At the PET-OMat-S (machine-learned potential) level, a neutral N vacancy in hexagonal antiperovskite LiBa₃N (30-atom supercell, elemental reference states) shows a defect formation enthalpy ΔH_f of 1.67 eV.
According to PBEsol, a neutral C vacancy (next to 6 Ti) in HfTi₃C₂N₂ [Pmm2] (32-atom supercell, elemental reference states) has a defect formation enthalpy ΔH_f of 1.23 eV.
According to revPBE, MgZnO₂ (112̄0) [P3m1] (6.6 Å slab) has a VBM depth below vacuum of 5.63 eV.
According to MACE-MPA-0 (machine-learned potential), neutral Ge on the Si site in SnSiGe₂ [Pmn2₁] (32-atom supercell, elemental reference states) has a defect formation enthalpy ΔH_f of -0.13 eV.
At the PBE level, Sn₂SeTe (112̄0) [R3̄m] (4.3 Å slab) (remark: doubtful: it includes the strain energy of another functional's geometry) shows a γ_surf of 0.14 J/m2.
According to LDA, a neutral Al vacancy (site 2 of 2) in In₂GaAl₃As₆ [C2/m] (36 atoms/cell) has a density of states within about 0.4 eV of the Fermi energy of 0.305 states/eV per atom.
At the PBE level, Cd₂Zn₃S₄Se [R3m] shows an incompressibility of 59 GPa.
At the PBE+D3 level, Al₃Ag (111) [Pm3̄m] (4.7 Å slab) shows a work function φ of 4.24 eV.
At the HSE06 level, alpha-magnesium hydride (001) (9.0 Å slab) shows a calculated E_g (direct) of 5.073 eV.
According to HSE06, a two-dimensional crystal of titanium disulfide has an electron affinity χ of 5.72 eV.
At the PBEsol level, Sb substituting for Ge (site 1 of 3) in Ge3Si7 [Cm] (1 in 9) (remark: doubtful: the k-points may have missed a band edge, or a crossing of bands) shows a calculated max. energy gap near E_F of 0.530 eV and a calculated gap between the highest occupied and lowest unoccupied levels of 0.000 eV. Experiment gives Si0.7Ge0.3 (alloy, amorphous) an optical gap of 1.55 eV (film, hydrogenated (a-Si1-xGex:H), glow discharge).
At the PBEsol level, a two-dimensional crystal of TiCrBr₃Cl₃ (remark: doubtful) shows a VBM depth below vacuum of 5.08 eV.
According to PBEsol, MoCoNiSi₃ [R3m] has a unit cell dimension a of 3.769 angstrom, a lattice parameter c of 19.52 angstrom, a calculated density of 6.176 g/cc, a mean nearest-neighbor separation of 2.326 angstrom and a smallest interatomic separation of 2.303 angstrom.
At the PBE+D2 level, rock-salt magnesium oxide (001) (6.3 Å slab) (remark: doubtful: it includes the strain energy of another functional's geometry) shows a γ_surf of 1.29 J/m2. Measurements on the (001) surface of MgO (Fm-3m) find a surface energy of 1.2 J/m² (rock-salt, (001) face).
According to PBE, lithium gallium telluride [R3m] has a calculated band gap of 0.00 eV. Measurements on LiGaTe2 (chalcopyrite, I-42d) find a band gap of 2.41 eV (single crystal, 298 K).
At the PBEsol level, B1 tantalum carbide (110) (7.9 Å slab) shows a work function φ of 4.10 eV. Measurements on TaC (Fm-3m) find a work function of 3.8 eV.
According to LAK, O incorporated on the N sublattice (site 1 of 2) in β-silicon nitride (on 1 of 16 sublattice sites) has a calculated max. energy gap near E_F of 4.929 eV and a calculated gap between the highest occupied and lowest unoccupied levels of 0.000 eV. Experimentally, undoped Si3N4 (amorphous) has a band gap of 5.0 eV (stoichiometric).
According to r2SCAN+D4, InGa₃O₆ [R3] (remark: doubtful: it includes the strain energy of another functional's geometry) has a formation energy of -2.03 eV atom⁻¹.
At the PBE level, B20 manganese monosilicide (001) (4.5 Å slab) shows a γ_surf of 2.01 J/m2.
At the SCAN level, the (11-20) surface of Mg2AsI [P3m1] (4.1 Å film) shows an electron affinity χ of 3.47 eV.
At the PBE level, Ti₂SnGeO₈ (001) [Immm] (9.8 Å slab) shows an electron affinity χ of 5.85 eV.
At the HSE06 level, wurtzite aluminum phosphide (112̄0) [P6₃mc] (7.7 Å slab) shows a calculated E_g (direct) of 2.611 eV. When bulk AlP (F-43m) is measured, the smallest direct gap is 3.56 eV (300 K).
According to r2SCAN+D3(BJ), a two-dimensional crystal of Hf₂ZrTiS₈ [P2/m] (layer count 1) has an electron affinity χ of 5.61 eV.
At the PBE level, fcc iridium (111) (4.5 Å slab) shows a work function φ of 5.44 eV. Experimentally, it has a work function of 5.76 eV (fcc, single crystal, (111) face, field emission retarding potential).
According to optB88-vdW, a two-dimensional crystal of HfSeS has an electron affinity χ of 5.34 eV.
According to PBEsol, a slab cut parallel to the (100) plane of iridium ditelluride (around 10 Å in thickness) has a work function φ of 4.80 eV.
According to MEAM (force field), α-titanium (112̄0) (8.8 Å slab) has a γ_surf of 2.35 J/m2. As measured, Ti (P63/mmc) has a mean surface energy of 1.7 J/m².
At the PBE0@PBE level, wurtzite SiGe (101̄0) (H-capped slab of thickness 3.4 Å) shows a VBM depth below vacuum of 5.65 eV.
According to PBE, Zn incorporated on the Al sublattice in Ga₅AlP₆ [P3m1] (on 1 of 4 sublattice sites) (remark: doubtful) has a M_tot per cell of 0.306 μ_B and a maximum local spin moment of 0.024 μ_B.
At the TPSS level, the (110) surface of Pb2TeS [P4/mmm] (6.3 Å film) (remark: doubtful: it includes the strain energy of another functional's geometry) shows a γ_surf of 0.07 J/m2.
According to PBE, Hf₄CN₃ [C2/m] has a lowest zone-centre optic mode frequency (negative when imaginary) of 117.0 cm-1.
At the MACE-MPA-0+D3(BJ) (machine-learned potential) level, a two-dimensional crystal of 1T-hafnium disulfide (layer count 4) shows a cleaving energy of 0.37 J/m2.